LAK run on ordered SnSe0.5Te0.5 (No. 166), (11-20) face, 8.7 Å slab finished: calculated smallest direct gap = 1.006 eV